Simulation summary

Pr5Bi3 (P6_3/mcm, #193) / r2SCAN+rVV10 / elastic constant C11 108 GPa / elastic constant C12 49.2 GPa / elastic constant C13 30.8 GPa / elastic constant C33 101 GPa / elastic constant C44 30.3 GPa
AgCuSnSe4 (Imma, #74), 119Sn Mössbauer spectroscopy / r2SCAN / isomer shift (IS) at the Sn site relative to CaSnO3 or SnO2 1.54 mm/s / ΔEQ(Sn) 0.53 mm/s / Vzz(Sn) -6.32 ×10²¹ V/m² / EFG asymmetry parameter η at the Sn site 0.25
KIr2As2 (I4/mmm, #139) / r2SCAN / volume 21.7 Å^3/atom
Cu2(AsO4)Cl (P2_1/m, #11) / r2SCAN shifted to the HSE06 gap / b-axis refractive index at 589 nm 1.96 / refractive index at 589 nm in a direction 26° from the a axis 1.98 / n(589 nm) at 29° from c 2.09
BaMn(SO4)2 (C2/m, #12) / r2SCAN+U shifted to the HSE06 gap / direct absorption edge (α = 1 μm⁻¹) 6.74 eV / calculated absorption onset relative to the band gap 0.83 eV / direct absorption edge (α = 10 μm⁻¹) 7.95 eV / absorption coefficient at 589 nm from direct transitions 0.00 per μm / ideal PCE at 0.5 μm absorber thickness (direct transitions only) 0.0 %
VMo2Rh9 (P4/mmm, #123) / r2SCAN / unscreened free-electron (Drude) plasma energy 5.50 eV / lowest bare plasma energy over all polarisations 5.33 eV / energy of the lowest plasmon mode 9.62 eV / plasmonic figure of merit −ε′/ε″ at 633 nm 0.09 / solar absorptance at zero transmittance 27 % / visible light transmission (VLT) through a 10 nm film 5 %
C7H6CoN4 (C2/c, #15) / r2SCAN+rVV10 / formation energy per atom 0.05 eV per atom
FeCrO4F (C2/c) / r2SCAN / mean local plus induced spin moment per Fe atom 4.87 μ_B
LaFeSi (P4/nmm) / r2SCAN / formation energy per atom -0.48 eV per atom
PdGa6 (Cmcm, #63) / r2SCAN / Fermi-level density of states 0.29 per eV per atom
C16H11F3N2O3 (P-1, #2) / r2SCAN+rVV10 / calculated bandgap 2.62 eV
silver yttrium molybdate (I-4m2, #119) / r2SCAN / Vzz(Ag) 6.10 ×10²¹ V/m² / EFG asymmetry parameter η at the Ag site 0.00 / Vzz(Y) 4.83 ×10²¹ V/m² / EFG asymmetry parameter η at the Y site 0.00
Sr3Pt4Sb4 (Immm, #71) / r2SCAN+rVV10 / mean imaginary dielectric constant ε₂ due to interband transitions at wavelengths of 800 to 2500 nm 19
C13H17ClN2O3S (P-1, #2) / r2SCAN+rVV10 / Cl quadrupolar coupling constant CQ (absolute value) 64.7 MHz / highest Cl NQR frequency 32.4 MHz
Co8In (I4/mmm, #139) / r2SCAN / ε2^inter(0.5 eV) 90 / ε2^inter(0.75 eV) 47 / ε2^inter(1 eV) 39 / ε2^inter(1.25 eV) 32 / ε2^inter(1.5 eV) 28 / ε2^inter(2 eV) 23
BiI2Cl (C2/m) / r2SCAN+rVV10 / closest Bi–Cl contact distance 2.76 angstrom / closest Bi–I contact distance 3.06 angstrom